First-principles data

Crystal & Symmetry & Case & Method & Remark & Result \\
\hline
β-Si$_{3}$N$_{4}$(0001) with a mixed termination of 6.0 OH nm⁻² and 6.0 NH nm⁻² & - & etch step (*N)2(*NH)Si(OH) + HF(g) + NH3(g) → (*N)(*NH)SiF(OH) + *NH + NH3(g) (HF breaking the Si-N back bond (to *N), with NH3 as the proton's relay), 1.50 nm² cell & HSE06-D3(BJ)//r2SCAN+rVV10 & not checked against measurements; a better way to the gas may need less; the surface is metastable, as it has a lower form & desorption energy E$_{des}$ of the volatile product 0.34 eV \\
reaction of SiF$_{2}$(OH)$_{2}$ with H$_{2}$O to form SiF(OH)$_{3}$ and HF in the gas phase & - & - & transition-state theory with Eckart tunneling on CCSD(T)//ωB97X-D3(BJ) & the same calculation in ωB97M-V missed its lab check on rates & log10 of the bimolecular rate constant in cm³/(molecule·s) at 100 °C (high-pressure limit) -29.0; log10 of the bimolecular rate constant in cm³/(molecule·s) at 200 °C (high-pressure limit) -26.0; log10 of the bimolecular rate constant in cm³/(molecule·s) at 300 °C (high-pressure limit) -24.0; log10 of the bimolecular rate constant in cm³/(molecule·s) at 400 °C (high-pressure limit) -22.6 \\
additional S atom in a-Ta$_{2}$N & - & in one cell, at the most stable site, with nearby atoms Ta 2.51, Ta 2.52, Ta 2.52, Ta 2.56, Ta 2.61 Å away, without zero-point energy & PBEsol on rescaled r2SCAN geometries & not checked against measurements; a most stable site has a host atom moved to another place, and a lower one may have been missed; a learned potential made the glass & incorporation energy per atom at the most stable site (triplet S$_{2}$ gas reference) -3.49 eV \\
4H-carborundum & P6$_{3}$mc & Ge$_{Si}$-B$_{Si}$, 4H polytype, charge -1, on the Si site with 4 C at 1.89 to 1.90 Å & r²SCAN & such values missed their lab check & initial-state Si 2p core-level binding energy shift relative to the pristine crystal for an atom 3.4 Å from the defect center -0.47 eV; initial-state Si 2p core-level shift (CLS) in binding energy vs. pristine bulk, mean over 4 atoms 4.0 Å from the defect centre -0.46 eV; initial-state Si 2p core-level binding energy shift relative to the pristine crystal for an atom 4.5 Å from the defect center -0.47 eV \\
gallium zinc oxide (amorphous, 1 Ga per 2 Zn) & - & Zn atom (bonded to 4 O; 3.38 Å from the defect) at an O vacancy (charge 0; the missing O was bonded to 1 Ga and 3 Zn; nearest metals Ga at 1.4 Å, Zn at 1.6 Å, Zn at 2.2 Å, Zn at 2.3 Å and Zn at 3.2 Å) & LAK on r2SCAN geometries & such values missed their lab check; a learned potential made the glass & ⁶⁷Zn NQCC (C_Q) 9.0 MHz \\
Mg$_{3}$CdTe$_{4}$ & P$\bar{4}$3m & point defect Pt$_{i}$, an ordered alloy & DD-RSH-CAM & - & d$_{min}$(Pt–Te), q = +2 2.47 Å; d$_{min}$(Pt–Te), q = +1 2.52 Å; d$_{min}$(Pt–Te), q = 0 2.70 Å; d$_{min}$(Pt–Mg), q = -1 2.60 Å \\
amorphous In-Ga oxide (In:Ga = 2:1) & - & In atom (with a share of the trapped electrons; neighbours O at 2.07, 2.12 and 2.21 Å; nearest metal Ga at 2.58 Å; 1.93 Å from the defect) at an O vacancy holding one H (charge -1; as H on metal; the missing O was bonded to 2 In and 2 Ga; nearest metals In at 1.9 Å, Ga at 1.9 Å, Ga at 2.1 Å, In at 2.6 Å and Ga at 3.5 Å) & HSE06 on r2SCAN geometries & such values missed their lab check, which had only other elements; a learned potential made the glass; metals trap two of the electrons, and in HSE06 such forms are almost never as stable as charge +1 & ¹¹⁵In nuclear quadrupole coupling constant (C_Q) -452 MHz; quadrupolar asymmetry 0.31 \\
amorphous oxide with a metal composition of In:Ga:Zn = 2:1:1 & - & O atom (bonded to 1 In, 1 Ga and 1 Zn at 1.85 to 2.21 Å), defect-free, quenched sample 8 & r²SCAN & such values missed their lab check; a learned potential made the glass & C_Q(¹⁷O) 2.33 MHz; quadrupolar asymmetry 0.45 \\
silylation channel of the gas-phase SiH$_{2}$I$_{2}$ + Si$_{2}$Cl$_{6}$ reaction leading to SiHI$_{2}$SiCl$_{3}$ + SiHCl$_{3}$ & - & - & transition-state theory with Eckart tunneling on ωB97M-V//ωB97X-D3(BJ) & not checked against measurements & log₁₀ reaction probability per collision (100 °C, high-pressure limit) -44.1; log₁₀ reaction probability per collision (200 °C, high-pressure limit) -36.2; log₁₀ reaction probability per collision (300 °C, high-pressure limit) -31.0; log₁₀ reaction probability per collision (400 °C, high-pressure limit) -27.3 \\
an O vacancy with added 2 H near the interface of amorphous HfO2 on monolayer MoS2 & - & 1.1 Å into the amorphous HfO2 from interface 1 & HSE06+D3(BJ) & one site in one model; the defect moves or rebonds away from this site; a lower structure may be missing; not checked against measurements & binding energy against dissociation into 2 free H atoms (positive = bound), with charge +2 conserved 4.38 eV \\
α-aluminium trifluoride & R$\bar{3}$c & point defect Ir$_{Al}$ & DD-RSH-CAM & this charge state isn't settled & d$_{min}$(Ir–F), q = +4 1.78 Å; distance of the Ir atom from the lattice site, charge +4 0.00 Å; d$_{min}$(Ir–F), q = +3 1.78 Å; distance of the Ir atom from the lattice site, charge +3 0.00 Å; d$_{min}$(Ir–F), q = +2 1.80 Å; distance of the Ir atom from the lattice site, charge +2 0.00 Å \\
hydrogen solute at the Σ9 (221)[1$\bar{1}$0] coincidence-site-lattice symmetric tilt boundary in bcc tungsten & - & one solute atom per 0.90 nm² & RPBE & only its sign in r2SCAN was checked against measurements & change in Griffith work of interfacial separation per solute atom (Rice-Wang, negative if embrittling), solute kept at the site where cleavage finds it -0.68 eV \\
zinc-blende AlP & F-43m & Ru on Al's site, charge +1 & GGA-PBEsol & - & diagonal element of the isotropic on-site force-constant matrix of Ru 18.3 eV/Å² \\
an intermediate of the gas-phase ligand exchange VOCl3 + AlI3 → VOCl2I + AlClI2 & - & singlet, with both the old and the new bonds & r2SCAN-D4//ωB97X-D3(BJ) & not checked against measurements & enthalpy change from the free reactants at 298 K -34.0 kJ/mol \\
regular Al-O bond near the interface of orthorhombic HfO$_{2}$(100) on amorphous Al$_{2}$O$_{3}$ & - & 1.1 Å into the amorphous Al2O3 from interface 1, total charge 0, reaction: Al-O + H2 → Al-H + H-O & r2SCAN+rVV10 & one path at one site in one model; may include a change elsewhere in the stack; not checked against measurements & activation barrier in the forward direction 0.67 eV; reverse energy barrier 0.44 eV; reaction energy 0.23 eV \\
zircon-type hafnium(IV) silicate & - & point defect Y$_{Hf}$, charge 0, spin 1/2, about C1 symmetry, nucleus: Si with 4 O at 1.60 to 1.66 Å, 1.66 Å from the atom with the most spin & HSE & the defect's images may have set the spin's place; the isotropic part lacks core polarization & smallest-magnitude principal value of the ²⁹Si hyperfine tensor 21.9 MHz; intermediate-magnitude principal value of the ²⁹Si hyperfine tensor 24.0 MHz; ²⁹Si principal hyperfine coupling constant of largest magnitude 24.9 MHz \\